3C-silicon carbide, substitutional iridium impurity at the silicon site (Ir_Si), 3C polytype, charge 0, spin 1/2, about Cs symmetry, nucleus: C with 4 Si at 1.88 to 1.89 Å, 4.77 Å from the atom with the most spin, mean of 2 alike, the 4th highest in isotropic coupling's size of 4 such | HSE06 hybrid DFT (remark: probably depends on the cell's size) | smallest-magnitude principal component of the carbon-13 HFC tensor 10.1 MHz | ¹³C hyperfine tensor eigenvalue with the second-largest absolute value 10.2 MHz | ¹³C hyperfine tensor eigenvalue with the largest absolute value 12.2 MHz | core contribution to A_iso(¹³C) -0.36 MHz
C [Fd-3m], W on C's site, charge 0, spin 1, about Td symmetry, nucleus: C with 4 C at 1.53 to 1.55 Å, 4.38 Å from the atom with the most spin, mean of 12 alike | HSE06 hybrid DFT | smallest-magnitude principal component of the carbon-13 HFC tensor 0.70 MHz | ¹³C hyperfine tensor eigenvalue with the second-largest absolute value 0.72 MHz | ¹³C hyperfine tensor eigenvalue with the largest absolute value 1.38 MHz | core contribution to A_iso(¹³C) 0.02 MHz
alpha-aluminum oxide, substitutional carbon impurity at the aluminum site next to a substitutional germanium impurity at the aluminum site (C_Al–Ge_Al), charge -1, spin 1/2, about C3 symmetry, nucleus: C with 3 O at 1.41 Å and 1 Ge at 1.91 Å, part of the defect, 1.91 Å from the atom with the most spin | HSE06 hybrid DFT (remark: this charge is never the stable one) | smallest-magnitude principal component of the carbon-13 HFC tensor 22.4 MHz | ¹³C hyperfine tensor eigenvalue with the second-largest absolute value 22.4 MHz | ¹³C hyperfine tensor eigenvalue with the largest absolute value 33.8 MHz | core contribution to A_iso(¹³C) -3.21 MHz